Calculated properties

MS-PBEl run on LuGaSn2 (P4/nmm) finished: density of states within about 0.2 eV of the Fermi energy = 0.414 states/eV per atom
DD-RSH-CAM run on C12H12S4 (P2_1/c), under 2 GPa pressure finished: calculated minimum direct band gap = 2.933 eV
PBEsol+DMFT run on RhNi2Cu5 (C2/m) finished: largest paramagnetic-state d-shell local moment at long times = 0.296 μ_B, instantaneous d-shell moment (maximum over sites) = 1.148 μ_B, quasiparticle mass enhancement = 1.610
r2SCAN meta-GGA run on Hg3S2Te (Cc), P1-ordered finished: mass density = 7.566 g cm⁻³, average nearest-neighbor distance = 2.610 Å, unit-cell parameter a = 7.517 Å, unit-cell parameter b = 13.07 Å, c-axis length = 7.513 Å, angle β between the conventional lattice vectors a and c = 109.3 °
r2SCAN meta-GGA run on MoCuAl2 (P4/mmm) finished: 589 nm reflectivity = 46.07 %, optical constant n at 589 nm = 3.176, optical extinction coefficient at a wavelength of 589 nm = 2.473, optical constant n at 193 nm = 2.201, optical extinction coefficient at a wavelength of 193 nm = 2.616
HISS run on ε-Ag3Sn (Pmmn) finished: density of states within about 0.2 eV of the Fermi energy = 0.209 states/eV per atom
r2SCAN meta-GGA run on Ni3Ir (Immm) finished: mean atomic volume = 11.6 Å3/atom
r2SCAN meta-GGA run on Pd7Ni (Fm-3m), ferromagnetic configuration (remark: doubtful) finished: heat of formation = 0.03 eV per atom
vdW-DF-C09 run on PdSnF6 (R-3m) finished: heat of formation = -1.82 eV per atom
rev-vdW-DF2 run on rhombohedral As, +1.2% isotropic strain within the (0001) plane finished: calculated bandgap = 0.00 eV; vs measured: unstrained As (grey amorphous): band gap = 1.2 eV (300 K)
r2SCAN meta-GGA run on Hf2Ir2CoNiAl2 (P-4m2) finished: mean atomic volume = 14.8 Å3/atom
PBEsol+DMFT run on Mn2N (P42/mnm) finished: largest paramagnetic-state d-shell local moment at long times = 3.153 μ_B, instantaneous d-shell moment (maximum over sites) = 3.457 μ_B